Calculated properties

At the PBEsol on HSE06 geometries level, a vanadium dopant on an Al site in wurtzite AlN (-1 charge state, S = 3/2, symmetry close to C1) shows a summed spin population Σρ(Al) of 0.28 electrons, a summed spin population Σρ(N) of 0.33 electrons and a summed spin population Σρ(V) of 2.40 electrons. At the r2SCAN+rVV10 level, polar orthorhombic (Pca21) HfO2 with La on 6.25% of the cation sites and compensating vacancies on 1.56% of the O sites ((111) film at +1% biaxial strain, one quasi-random Hf30La2O63 cell, uniform polarization reversal with oxygen crossing the cation planes, through Pbcm) (remark: not checked against measurements) shows a ferroelectric switching barrier of 157.2 meV per formula unit, an energy of the switched state relative to the initial state, with the dopant sites unchanged of 3.2 meV per formula unit, a P_s = ΔP/2 along the c axis of 67.8 μC/cm² and an out-of-plane P_s of 39.0 μC/cm². According to r2SCAN meta-GGA, CdTe [F-43m] (compressed along the [110] axis, cell otherwise free to relax) (remark: past the first instability in r2SCAN) has a transverse strain ε_[001] under an applied compressive strain of 24% of 12.8 %. According to r2SCAN+rVV10//rev-vdW-DF2, the reaction AlH3(N(CH3)3)* → AlH3* + N(CH3)3* on Al/Cu-terminated η2-CuAl(001) (axes b < c < a) (remark: the same calculation in rev-vdW-DF2 missed its lab check; the saddle has no imaginary mode on a rigid slab) has a transition-state energy relative to the adsorbed reactant of 1.53 eV and an apparent activation energy relative to the gas-phase reactant of -0.95 eV.